Al2GaN3 (space group I4/mmm, no. 139), -2.25% isotropic strain within the (100) plane by LDA (remark: doubtful) -> CBM effective mass 0.36 m0